Computed values

## Zn4SeS3 (R3m)
HSE06 results
formation energy from the elements: -0.9 eV/atom

## Ba2Ca2Cu2Ga2O6SeS (P21/m)
HSE06+D3 results
formation energy from the elements: -2.2 eV/atom

## LaMoN3 (R3c)
PBEsol results
formation energy from the elements: -1.0 eV/atom

## Nb5Au2 (I4/mmm)
r2SCAN results
formation energy from the elements: -0.1 eV/atom

## NbNi2Te2 (Pnma)
r2SCAN+rVV10 results
formation energy from the elements: -0.4 eV/atom

## orthorhombic Na2CrO4 (Cmcm)
revTPSS results
formation energy from the elements: -1.9 eV/atom
experimental value: formation enthalpy -1342.2 kJ/mol (298 K)

## SrCa3Se4 (R-3m)
r2SCAN+rVV10 results
formation energy from the elements: -2.3 eV/atom

## RhCdSn (F-43m)
r2SCAN results
formation energy from the elements: -0.3 eV/atom

## ScHf4N4 (C2/m)
r2SCAN results
formation energy from the elements: -1.8 eV/atom

## perovskite CsCaH3
r2SCAN+rVV10 results
formation energy from the elements: -0.5 eV/atom

## Ta2FeNiGe2 (P21/m)
r2SCAN results
formation energy from the elements: -0.4 eV/atom

## Ca2Ge3 (P21/m)
r2SCAN results
formation energy from the elements: -0.6 eV/atom